Simulation summary

## ordered Al0.5Ga0.5P (space group P-4m2)
PET-MAD-S 1.6 (machine-learned potential) results
bulk modulus K: 79 GPa